pristine W(110), WF6 adsorbed on a full inhibitor layer of bis(dimethylamino)dimethylsilane (bound by SiMe2(NMe2)2 → SiC4H12N* + C2H6N*; 1.3 per nm²), less one molecule per cell,, simulation cell cross-section 1.48 nm² by transition-state theory on rev-vdW-DF2//r²SCAN+rVV10 (remark: not checked against measurements; with estimated vibrations) → Arrhenius activation energy of molecular desorption (400 °C) 2.28 eV, log10 of the rate constant of molecular desorption in s⁻¹ (250 °C) -4.3, log10 of the rate constant of molecular desorption in s⁻¹ (400 °C) 0.7, log10 of the rate constant of molecular desorption in s⁻¹ (550 °C) 3.8
amorphous WO3 with 4.1 OH per nm² (a model of tungsten's native oxide), carrying the product of Ru(PhEt)(Et-chd) → Ru(PhEt)* + Et-chd, reaction Ru(PhEt)* + H2 → Ru(H2)* + PhEt, simulation cell cross-section 1.46 nm² by r²SCAN+rVV10 (remark: one patch of a glass that a learned potential made; the precursor's own reaction is doubtful) → length of the new Ru-H bond in the product 1.68 Å
bare Ru(0001), H2 adsorbed on a full inhibitor layer of N,N-dimethylaniline (bound by PhNMe2 → C8H10N* + ½ H2; 1.9 per nm²), 1.57 nm² cell by r²SCAN+rVV10 (remark: this method missed its lab check on layers' densities and losses) → molecular adsorption energy (negative if bound) -0.14 eV
pristine Cu(111), reaction Ru(EtCp)(dmpd) → Ru(dmpd)* + EtCp* (Ru(EtCp)(dmpd) = (2,4-dimethylpentadienyl)(ethylcyclopentadienyl)ruthenium) at a full inhibitor layer of 3-hexyne (bound by hexyne → C6H9* + ½ H2; 2.7 per nm²), simulation cell cross-section 1.48 nm² by optB88-vdW//r²SCAN+rVV10 (remark: not checked against measurements; a surface atom is drawn up, over an unknown barrier; from a constrained structure, not a true saddle) → transition-state energy (relative to the separated reactants) 2.34 eV, activation barrier (from the adsorbed state) 3.16 eV, shift of the transition-state energy by the inhibitor (inhibited less uninhibited surface, each at its best site) 2.00 eV
a-HfO2 (6.7 OH/nm²), reaction O-H* + ZrCp(NMe2)3 → O-Zr(C5H5)(NMe2)2* + HNMe2 (ZrCp(NMe2)3 = (cyclopentadienyl)tris(dimethylamido)zirconium) at a full inhibitor layer of butanethiol (bound by BuSH + OH* → C4H9S* + H2O; 3.3 per nm²), simulation cell cross-section 1.19 nm² by rev-vdW-DF2//r²SCAN+rVV10 (remark: not checked against measurements; a surface atom is drawn up, over an unknown barrier; from a constrained structure, not a true saddle; one patch of a glass that a learned potential made) → transition-state energy (relative to the separated reactants) 0.95 eV, activation barrier (from the adsorbed state) 1.63 eV
a-InGaZnO4 (6.9 OH/nm²), reaction O-H* + Ru(PhEt)(Et-chd) → O-Ru(PhEt)(Et-chd·H)* (Ru(PhEt)(Et-chd) = (1-ethyl-1,4-cyclohexadiene)(ethylbenzene)ruthenium), simulation cell cross-section 1.16 nm² by HSE06-D3(BJ)//r²SCAN+rVV10 (remark: r2SCAN+rVV10 missed its lab check on barriers; a lower path may exist; crowded by its periodic images; one patch of a glass that a learned potential made; the slab has a lower form) → activation barrier (from the adsorbed state) 1.25 eV, transition-state energy (relative to the separated reactants) -0.09 eV
clean (100)-oriented TiN surface, reaction MoO2(acac)2 → C10H13MoO6* + H* (by C-H scission, on the surface's metal atoms; MoO2(acac)2 = bis(acetylacetonato)dioxomolybdenum) at a full inhibitor layer of aniline (bound by aniline → C6H6N* + ½ H2; 4.5 per nm²), less one molecule per cell,, in-plane cell area 1.78 nm², pressure of the gas 10 Pa by transition-state theory on optB88-vdW//r²SCAN+rVV10 (remark: not checked against measurements; assumes that the H is carried off; from a constrained structure, not a true saddle; its electronic state is in doubt; other bonds change too; with estimated vibrations) → log10 of the net rate per site in s⁻¹, ignoring competing reactions (150 °C) -3.9, log10 of the net rate per site in s⁻¹, ignoring competing reactions (250 °C) -4.2, log10 of the net rate per site in s⁻¹, ignoring competing reactions (350 °C) -4.4
amorphous MoO3 with 4.1 OH per nm² (a model of molybdenum's native oxide), reaction O-H* + Ru(tmm)(CO)3 → O-Ru(CO)3(tmm·H)* (Ru(tmm)(CO)3 = tricarbonyl(trimethylenemethane)ruthenium) at a full inhibitor layer of pyridine (bound by pyridine → C5H4N* + H*; 2.0 per nm²), 1.46 nm² cell, gas at 10 Pa by transition-state theory on r²SCAN+rVV10 (remark: not checked against measurements; a structure isn't fully relaxed; from a constrained structure, not a true saddle; its electronic state is in doubt; one patch of a glass that a learned potential made; with estimated vibrations) → log10 of the reverse rate constant in s⁻¹ (250 °C) 4.6
Mo(110), with half a layer of O in threefold hollows (2×1), reaction [C4H9S]* + MoO2Cl2 → Cl* + [C4H9S]MoO2Cl at a full inhibitor layer of butanethiol (bound by BuSH → C4H9S* + ½ H2; 5.0 per nm²), 1.82 nm² cell, gas at 10 Pa by transition-state theory on rev-vdW-DF2//r²SCAN+rVV10 (remark: not checked against measurements; from a constrained structure, not a true saddle; the separated products may be too high; the top may be a constrained point on the way into the layer; with estimated vibrations) → log10 of the net rate per site in s⁻¹, ignoring competing reactions (250 °C) -11.0, log10 of the net rate per site in s⁻¹, ignoring competing reactions (400 °C) -8.7, log10 of the net rate per site in s⁻¹, ignoring competing reactions (550 °C) -7.1
amorphous SiO2 with 4.1 OH per nm², reaction [C8H17O3P]H* + Ru(EtCp)2 → [C8H17O3P]Ru(EtCp)* + EtCpH (Ru(EtCp)2 = bis(ethylcyclopentadienyl)ruthenium) at a full inhibitor layer of octylphosphonic acid (bound by OctPO3H2 + OH* → PC8H18O3* + H2O; 4.1 per nm²), less one molecule per cell,, 1.45 nm² cell by HSE06-D3(BJ)//r²SCAN+rVV10 (remark: not checked against measurements; one patch of a glass that a learned potential made; the reference layer relaxed to a lower form; the slab has a lower form) → reaction energy (from the separated reactants to the adsorbed products) 2.06 eV
amorphous Ta2O5 with 4.7 OH per nm², carrying the product of O-H* + MoOCl4 → O-MoOCl3* + HCl, reaction MoOCl3* + H2 → MoHOCl2* + HCl, in-plane cell area 1.27 nm², pressure of the gas 10 Pa by transition-state theory on HSE06-D3(BJ)//r²SCAN+rVV10 (remark: not checked against measurements; a lower path may exist; one patch of a glass that a learned potential made; the precursor's own reaction is doubtful; the slab has a lower form) → Arrhenius activation energy of the reaction from the adsorbed state (250 °C) 1.03 eV, log10 of the rate constant of the reaction from the adsorbed state in s⁻¹ (250 °C) 0.5, log10 of the reverse rate constant in s⁻¹ (250 °C) 7.0, log10 of the reaction probability per collision (250 °C) -12.3
AlN(0001) with its topmost Al atoms 75% NH2-capped and 25% NH3-capped, following MoO2Br2 chemisorption via N-H* + MoO2Br2 → N-MoO2Br* + HBr, reaction MoO2Br* + H2 → MoHOBr(OH)*, in-plane cell area 1.00 nm², pressure of the gas 10 Pa by transition-state theory on rev-vdW-DF2//r²SCAN+rVV10 (remark: not checked against measurements; the adsorbed and transition states count from slightly different forms of the surface; the polar slab has an unscreened field; the precursor's own reaction is doubtful; the reference surface relaxed to a lower form; with estimated vibrations) → log10 of the rate constant of the reaction from the adsorbed state in s⁻¹ (250 °C) -3.2
bare TiC(100), reaction HfCp(NMe2)3 → C11H22HfN3* + H* (by C-H scission; HfCp(NMe2)3 = (cyclopentadienyl)tris(dimethylamido)hafnium), 1.21 nm² cell by rev-vdW-DF2//r²SCAN+rVV10 (remark: r2SCAN+rVV10 missed its lab check on barriers) → activation barrier (from the adsorbed state) 1.09 eV, transition-state energy (relative to the separated reactants) -0.27 eV
Ge(100)-2×1:H, with a single H on every dimer atom, reaction Ge-H* + SiCl4 → Ge-SiCl3* + HCl, in-plane cell area 1.28 nm², pressure of the gas 10 Pa by transition-state theory on HSE06-D3(BJ)//r²SCAN+rVV10 (remark: r2SCAN+rVV10 missed its lab check on sticking probabilities; with estimated vibrations) → log10 of the rate constant of the reaction from the adsorbed state in s⁻¹ (250 °C) -4.7
bare Pt(111), tetrakis(dimethylamido)hafnium adsorbed on a full inhibitor layer of pyridine (bound by pyridine → C5H4N* + ½ H2; 4.2 per nm²), less one molecule per cell,, 1.67 nm² cell by transition-state theory on rev-vdW-DF2//r²SCAN+rVV10 (remark: not checked against measurements; with estimated vibrations) → log10 of the rate constant of molecular desorption in s⁻¹ (150 °C) 12.4
hydroxylated m-ZrO2(-111) with 4.5 bridging OH/nm², reaction [C4H9S]* + MoO2Cl2 → Cl* + [C4H9S]MoO2Cl* at a full inhibitor layer of butanethiol (bound by BuSH + OH* → C4H9S* + H2O; 3.0 per nm²), simulation cell cross-section 1.33 nm² by optB88-vdW//r²SCAN+rVV10 (remark: not checked against measurements; in the adsorbed product the ligand only bridges to the surface) → reaction energy (from the separated reactants to the adsorbed products) -2.20 eV